According to r²SCAN+rVV10, the etch step Br2(g) → Br (held as an anion, near the surface but with no covalent bond to it) + Br (on a further Si and a further Si), with the surface's Si-Si parted (the first reaction of Br2 near the Si-Si back bond of (*Si)2(*SiH)SiBr) on silicon (100) surface in the 2×1 reconstruction with one hydrogen atom at each end of every dimer (1.18 nm² supercell) has a dipole change Δμ per cell along the outward surface normal (TS minus starting surface) of -0.55 e Å and a change Δp in the outward component of the cell's electric dipole moment from the starting surface to the final state with products adsorbed of -0.79 e Å.